Task: estimate the r2SCAN+rVV10 result for the reaction O-SiPh(OMe)2* + H2O → O-SiPh(OH)(OMe)* + MeOH (co-reactant's ligand exchange; following O-H* + SiPh(OMe)3 → O-SiPh(OMe)2* + MeOH; the grafted Si is bonded to one O of the surface) on OH-covered a-SiO₂ with 4.1 OH nm⁻² (slab model with a 1.45 nm² lateral cell) (remark: one patch of a glass that a learned potential made).
Answer: lower bound on the TS imaginary frequency 336 1/cm